compound  case  functional  remark  thermochemical threshold energy at 0 K [eV]
I⁻ + CoI2⁺ ion-pair channel of gas-phase CoI3 under electron impact  -  r²SCAN-D4//ωB97X-D3(BJ)  not checked against measurements; a ground state's spin is unsure  7.41
gas-phase ion-pair formation e⁻ + InMe(vinyl) → In(vinyl)⁺ + CH3⁻ + e⁻  -  ωB97M-V//ωB97X-D3(BJ)  not checked against measurements  8.56
gas-phase DEA channel Te(OH)2 + e⁻ → Te(OH) + OH⁻  -  ωB97M-V//ωB97X-D3(BJ)  not checked against measurements  1.11
gas-phase reaction e + BF(OH) → OH⁺ + BF + 2e  -  r²SCAN-D4//ωB97X-D3(BJ)  not checked against measurements  17.34
gas-phase dissociative ionization e⁻ + InMe(dmae) → In(dmae) + CH3⁺ + 2 e⁻  dmae: 2-dimethylaminoethoxo  r²SCAN-D4//ωB97X-D3(BJ)  not checked against measurements  10.88
gas-phase DI channel e⁻ + GeH(NH2) → 2e⁻ + Ge(NH2)⁺ + H  -  CCSD(T)//ωB97X-D3(BJ)  not checked against measurements  9.79
the gas-phase ion-pair formation e⁻ + SiFBr2 → SiBr2⁺ + F⁻ + e⁻  -  r²SCAN-D4//ωB97X-D3(BJ)  not checked against measurements  10.58
the gas-phase dissociative electron attachment e⁻ + InFI → InF + I⁻  -  r²SCAN-D4//ωB97X-D3(BJ)  not checked against measurements  -2.06
gas-phase dissociative ionization e⁻ + AgCl(CNMe) → AgCl + CNMe⁺ + 2 e⁻  CNMe: methyl isocyanide  PBE0-D3(BJ)//ωB97X-D3(BJ)  not checked against measurements  12.89
reaction IrO(OH)2(g) + e⁻ → IrO(OH)⁺(g) + OH(g) + 2e⁻  -  CCSD(T)//ωB97X-D3(BJ)  not checked against measurements  12.50
the gas-phase dissociative electron attachment e⁻ + ZnMe(dmae) → Zn(dmae) + CH3⁻  dmae: 2-dimethylaminoethoxo  B2GP-PLYP-D3(BJ)//ωB97X-D3(BJ)  not checked against measurements  3.17
gas-phase dissociative electron attachment e⁻ + AlMe(hfac) → Al(hfac) + CH3⁻  hfac: hexafluoroacetylacetonato  B2GP-PLYP-D3(BJ)//ωB97X-D3(BJ)  not checked against measurements  3.00
the gas-phase ion-pair formation e⁻ + NbF2 → NbF⁺ + F⁻ + e⁻  -  PBE0-D3(BJ)//ωB97X-D3(BJ)  not checked against measurements  10.61
gas-phase DI channel e⁻ + HfClBr3 → 2e⁻ + HfBr3⁺ + Cl  -  r²SCAN-D4//ωB97X-D3(BJ)  not checked against measurements  12.81
gas-phase dissociative electron attachment e⁻ + SnMe(NH2) → Sn(NH2)⁻ + CH3  -  ωB97M-V//ωB97X-D3(BJ)  not checked against measurements  1.95
the gas-phase dissociative electron attachment e⁻ + AuCl2 → AuCl⁻ + Cl  -  r²SCAN-D4//ωB97X-D3(BJ)  not checked against measurements  0.74
gas-phase ion-pair formation e⁻ + La(iPrCp) → La⁺ + iPrCp⁻ + e⁻  -  r²SCAN-D4//ωB97X-D3(BJ)  not checked against measurements; a ground state's spin is unsure; an atom's spin-orbit lowering may be too small  7.81
the gas-phase dissociative ionization e⁻ + CFCl → CF⁺ + Cl + 2 e⁻  -  CCSD(T)//ωB97X-D3(BJ)  -  12.44
gas-phase dissociative electron attachment e⁻ + PH(NMe2) → P(NMe2) + H⁻  -  ωB97M-V//ωB97X-D3(BJ)  not checked against measurements  2.33
gas-phase dissociative ionization e⁻ + Te(NMe2)(OH) → Te(NMe2) + OH⁺ + 2 e⁻  -  B2GP-PLYP-D3(BJ)//ωB97X-D3(BJ)  not checked against measurements  15.60
gas-phase DEA channel ZrO(OH)2 + e⁻ → ZrO(OH) + OH⁻  -  r²SCAN-D4//ωB97X-D3(BJ)  not checked against measurements  3.48
gas-phase DEA channel AsCl2(NCO) + e⁻ → AsCl2 + NCO⁻  -  PBE0-D3(BJ)//ωB97X-D3(BJ)  not checked against measurements  -0.19
the gas-phase ion-pair formation e⁻ + AuMe(PH3) → Au(PH3)⁺ + CH3⁻ + e⁻  -  r²SCAN-D4//ωB97X-D3(BJ)  not checked against measurements  9.90
the gas-phase ion-pair formation e⁻ + HNO3 → NO2⁺ + OH⁻ + e⁻  parent molecule: nitric acid  ωB97M-V//ωB97X-D3(BJ)  not checked against measurements  10.05